Simulation summary

Formula  Space group  Case  Method  Remark  Maximum zone-center phonon frequency (no LO-TO splitting) [cm^-1]
Ag2GaAlO4  P-3m1, No. 164  -  GGA-PBEsol  without LO-TO splitting  722
LuScSe2  R-3m, No. 166  -  GGA-PBEsol  without LO-TO splitting  229
Nb2Se5  C2/m, No. 12  -  GGA-PBEsol  without LO-TO splitting  306
Cs3AuI2  I4/mmm  on the lattice of Rb3AuI2  r2SCAN+D3(BJ)  without LO-TO splitting  102